When intermetallic Zr6AuSn in No. 200 is calculated with r2SCAN+SOC, the mean density of states in a window of roughly ±0.4 eV centred on E_F is 0.794 states/eV per atom. When ZnCd4Se4S in No. 82 is calculated with DFT (PBEsol), the volume is 26.3 A^3/atom. When Sc4AlInN6 in Cmmm is calculated with hybrid DFT (HSE06) (remark: doubtful: two programs disagree under PBEsol), the orientationally averaged effective hole mass (harmonic average) is 0.470 m_e. When the (101) surface of LaRhSb2 in P4/nmm (12.0 Å film) is calculated with DFT (r2SCAN), the γ_surf is 0.69 J m-2. When an isolated sheet of Ge2SbS3 in No. 11 (2L) is calculated with hybrid DFT (HSE06), the vacuum work function is 5.23 eV. When MgCN2(110) in No. 122 (15.8-Å-thick slab) is calculated with DFT (r2SCAN) (remark: doubtful: the cells may differ in a second way, such as a distortion that only some of them made, so their differences needn't come from the stated change), the electron affinity χ is 1.97 eV. When Zr2VCN2 in No. 156 is calculated with DFT (r2SCAN), the lattice parameter along the a axis is 3.194 Å and the unit-cell edge length c is 7.601 Å. We ran DFT (PBEsol) on Zr3Nb2MoN6 (zirconium niobium molybdenum nitride) in No. 187 and found that its mean density of states in a window of roughly ±0.4 eV centred on E_F is 0.435 states/eV per atom. When an isolated sheet of CaBiBS4 in No. 12 (number of layers: 1) is calculated with DFT (LDA), the electron affinity χ is 4.04 eV. When a film, in (311) orientation, of intermetallic YbAl3 (~8 Å thick, outermost Al replaced by Ga) is calculated with DFT (PBEsol), the vacuum work function is 3.47 eV. When the point defect Te_i^{0} in Pb6S2SeTe3 in No. 5 (36-atom simulation cell) is calculated with DFT (PBEsol), the computed largest spacing between adjacent energy levels near the Fermi level is 0.412 eV and the computed occupied-unoccupied gap is 0.412 eV. When the point defect v_P^{0} in Ga2NP in No. 115 (32 atoms per supercell, pure elements as reference) is calculated with PET-OMat-S (machine-learned potential), the ΔE_f is 2.14 eV. We ran DFT (LDA) on ordered Cd0.5Zn0.5O(010) in No. 33 (10.3-Å-thick slab) and found that its computed minimum direct band gap is 0.630 eV. When La3YAu4Ge4 (lanthanum yttrium gold germanide) in No. 12 is calculated with PET-OMAD-S (machine-learned potential), the volume is 22.5 A^3/atom. When an isolated sheet of NbMoSe3Te in No. 31 (number of layers: 1) is calculated with rVV10, the cleavage energy is 0.49 J m-2. We ran DFT (PBEsol) on the (010) surface of In2TiF6 in C2/m (3.8 Å film) and found that its average nearest-neighbor distance is 2.030 Å, its film thickness (nucleus to nucleus) is 2.540 Å and its minimum interatomic distance is 1.865 Å. When Zn substituting for Ge in hexagonal Mn3Ge in P63/mmc (1 in 6) is calculated with DFT (r2SCAN), the lattice parameter along the a axis is 5.464 Å, the unit-cell edge length c is 4.399 Å, the mean dopant–neighbour distance over the 12 closest atoms is 2.717 Å and the change in average atomic volume is 1.085 %. When I substituting for Te in Pd6SnTe2 in P-62m (1 in 6) is calculated with DFT (PBEsol), the mean dopant–neighbour distance over the 11 closest atoms is 3.168 Å and the change in average atomic volume is 4.490 %. When intermetallic PdAg3(10-11) in No. 194 (10.1-Å-thick slab) is calculated with EAM (force field), the γ_surf is 1.23 J m-2. We ran hybrid DFT (HSE06) on the point defect Pb_Ag (site 1 of 2) in Ag2W2O7 (silver tungsten oxide) in No. 2 (substitution level 1/8) and found that its computed largest spacing between adjacent energy levels near the Fermi level is 2.653 eV and its computed occupied-unoccupied gap is 0.000 eV. We ran BEEF-vdW on a neutral Cu-on-Al antisite in La2Cu3Al in P63/mmc (36-atom cell, from the pure elements) (remark: doubtful: it includes the strain energy of another functional's geometry) and found that its ΔE_f is 0.85 eV. We ran r2SCAN+SOC on In2GaPSb2(100) in No. 119 (6.6-Å-thick slab) and found that its ionization potential is 4.76 eV. We ran hybrid DFT (HSE06) on Pb3CdSeTe3(010) in No. 38 (17.6-Å-thick slab) and found that its γ_surf is 0.32 J m-2. When the (010) surface of La3Ag3In in P-1 (11.2 Å film) is calculated with vdW-DF, the mean density of states in a window of roughly ±0.2 eV centred on E_F is 1.164 states/eV per atom.